DFT results

When NdGaO3 [Pnma] (no spin) is calculated with r2SCAN, the E_form is -2.9 eV per atom.